Calculated properties

Ca₃Ti₂O₇ in the Ruddlesden-Popper structure, (001) film, in-plane biaxial strain of 0%, s.g. Cmc2_1, ideal-RP-cell axes ordered a ≤ b by r2SCAN+rVV10 (remark: this method missed its lab check; the cell is polar, so this may be a frozen ferroelectric's response; r2SCAN+rVV10 missed a lab check of how strain shifts anatase's soft mode) -> soft-mode fraction of the ionic dielectric constant along a 0.63, fractional soft-mode contribution to ε_ion along b 0.63